harmonic transition-state theory on RPBE//rev-vdW-DF2 run on elementary step CH3OH* → CH2OH* + H* on CO-covered Ru(10-15) with 8.9 preadsorbed CO per nm², 1.35 nm² cell (remark: the barrier may be too high, as the path starts above the reactants' lowest state; the layer rearranges into a higher form than its reference, and a lower one may exist; the search may have missed a lower arrangement of the layer; the reactant is unbound in this method, so this means little) finished: decadic logarithm of the forward rate coefficient in s⁻¹ at 200 °C = 4.0, decadic logarithm of the forward rate coefficient in s⁻¹ at 300 °C = 5.5, decadic logarithm of the forward rate coefficient in s⁻¹ at 400 °C = 6.6
LAK on r2SCAN geometries run on Tl-doped SiGe (F-43m, 3.7×10²⁰ cm⁻³, 1.56% of Si sites substituted), ordered alloy, periodic array of neutral dopants, at the undoped r2SCAN lattice, no spin-orbit coupling (remark: not checked against measurements) finished: VBM energy of the doped crystal relative to the pristine VBM, after alignment at the host cores = 0.181 eV, VBM spectral weight = 74 %, Tl contribution to the valence band maximum = 7.5 %, CBM shift upon doping, with host-core alignment = 0.025 eV, remaining spectral weight at the bottom of the conduction band = 98 %, Tl-projected weight of the conduction-band edge = 0.5 %
r2SCAN+rVV10 on rev-vdW-DF2 geometries run on bare Cu(100), ordered monolayer of the carboxylic acid C7H5F9O2 (R-COOH → RCOO* + ½ H2, R = 1H,1H,2H,2H-perfluorohexyl), 3.16 molecules per nm², 1 per cell (remark: not checked against measurements) finished: energy of reaction per attached molecule starting from the unfunctionalised substrate and the gas (negative if downhill) = -1.68 eV, WF of the uncoated surface = 4.66 eV
HSE06 ΔSCF on r2SCAN+rVV10 geometries run on α-cristobalite SiO2(101) with 4.9 single silanols per nm², O atom (in C4H12NO3Si; bonded to 2 O; accepting an H bond from O) of the adsorbed product of the step O-SiH2(NHtBu)* + O3 → O-SiH(NHtBu)(OOOH)* (earlier: SiH2(NHtBu)2 binds at O-H and loses NHtBu as tBuNH2), coverage 0.61 per nm² (remark: not checked against measurements; the product may have lower forms; less sure, as electrons probably drifted into a level that the hole pulls down) finished: ΔEB(O 1s) vs. gaseous O3 (O bonded to 2 O) = -6.34 eV